Calculated properties

| Compound | Symmetry | System | Method | Remark | Result |
|---|---|---|---|---|---|
| HNiOCl | Cm | gold-for-nickel substitution, on 1 of 9 sublattice sites | DFT-HSE06 | - | calculated HOMO-LUMO gap 2.027 eV; total spin magnetic moment of the cell 17 μB; highest spin magnetic moment among all atomic sites 1.714 μB |
| In2Ga3As4Sb | F222 | zinc-for-indium substitution, on 1 of 6 sublattice sites | DFT-PBEsol | - | calculated HOMO-LUMO gap 0.000 eV |
| In6PAs2Sb3 | Cm | - | BEEF-vdW | - | calculated HOMO-LUMO gap 0.000 eV |
| W2MoSe2Te4 | P3m1 | neutral missing tungsten atom (next to 6 Se), supercell size: 36 atoms | DFT-HSE06 | doubtful: the moment doesn't fit the electron count, so bands are partly filled on this k-mesh | calculated HOMO-LUMO gap 0.000 eV; total spin magnetic moment of the cell 1.5 μB; highest spin magnetic moment among all atomic sites 0.173 μB |
| 1T-TiS2 | - | ruthenium-for-titanium substitution, on 1 of 9 sublattice sites | DFT-HSE06 | doubtful: the moment doesn't fit the electron count, so bands are partly filled on this k-mesh | calculated HOMO-LUMO gap 0.000 eV; total spin magnetic moment of the cell 1.5 μB; highest spin magnetic moment among all atomic sites 1.059 μB |
| Cd2Zn2S3Se | P2 | antimony-for-selenium substitution, on 1 of 4 sublattice sites | DFT-HSE06 | - | calculated HOMO-LUMO gap 0.770 eV; total spin magnetic moment of the cell 1 μB; highest spin magnetic moment among all atomic sites 0.278 μB |
| Rb3ErP2O8 | P-3m1 | - | TPSSh | - | calculated HOMO-LUMO gap 4.002 eV; highest spin magnetic moment among all atomic sites 2.854 μB |
| palladinite (PdO) | - | - | DFT-r2SCAN | - | calculated HOMO-LUMO gap 0.000 eV |
| In2GaAlAs4 | I-42m | Sn substituting for Ga, 1 in 5 | DFT-PBEsol | - | calculated HOMO-LUMO gap 0.000 eV |
| Hg10SSeTe8 | P1 | - | DFT-PBEsol | - | calculated HOMO-LUMO gap 0.000 eV |
| titanium indium nitride (Ti3InN) | Pm-3m | - | HSEsol | - | calculated HOMO-LUMO gap 0.000 eV |
| Ga5P4Sb | Cm | - | DFT (LDA) | - | calculated HOMO-LUMO gap 0.000 eV |